DFT results

compound, space group, case, theory, result
orthorhombic WMn2B4, No. 71, +4.5% biaxial strain in the (010) plane, PBEsol, total magnetic moment per atom 0.5 μB per atom
tetragonal SrMg2PbGe, No. 107, -, PET-MAD-S 1.6 (machine-learned potential), polycrystalline shear modulus in the Voigt-Reuss-Hill approximation 26.19 GPa; E_VRH 64.71 GPa; C11 85.33 GPa; C12 10.80 GPa; C13 24.07 GPa; C33 78.71 GPa
orthorhombic Y3GaO6, No. 36, +2.4% uniaxial strain along [100], PBEsol, mean atomic volume 13 Å^3/atom
rhombohedral Co2Pt5Ir3Si5, No. 160, -, r²SCAN+rVV10, average DOS within approximately ±0.4 eV of the Fermi level 0.837 states/eV per atom
orthorhombic CdPb2ZnO4, No. 44, at 7.5 GPa, HSE06, mean atomic volume 16 Å^3/atom
hexagonal Mo3VS8, No. 187, +1.5% biaxial strain in the (0001) plane, rev-vdW-DF2, relative change in the (0001) interplanar spacing -0.640 %
tetragonal ZrAu4, No. 87, -, PET-OMAD-S (machine-learned potential), E_form -0.5 eV/atom
rhombohedral Nb2Fe3Sn2, No. 160, -, mBJ, theoretical direct band gap 0.940 eV